| formula | system | functional | remark | E$_{TS}$ − E(gas-phase reactant) [eV] |
|---|---|---|---|---|
| the reaction H2O* → OH* + H* on Ru(0001) precovered with 1.3 dmpd per nm² | 1.59 nm² cell, dmpd: 2,4-dimethylpentadienyl | optB88-vdW//rev-vdW-DF2 | the same calculation in rev-vdW-DF2 missed its lab check on clean surfaces' barriers; any barrier to entering the layer is left out | 0.17 |